Simulation summary

| formula | case | method | remark | IR intensity per cell with the field normal to the surface [km/mol] |
|---|---|---|---|---|
| (101) surface of α-cristobalite SiO2 with 4.9 Q³ silanols/nm² | band of the O-H stretch of OH bonded to Si (one mode per cell) at the reacting site after the step Hf-O-H* + TiCl4 → Hf-O-TiCl3* + HCl (earlier: HfCl4 binds at O-H and loses Cl as HCl, then H2O replaces the grafted group's Cl with OH, releasing HCl (three times)), A_cell = 1.6 nm² | DFT-PBEsol | not checked against measurements; the product may have lower forms | 1.7 |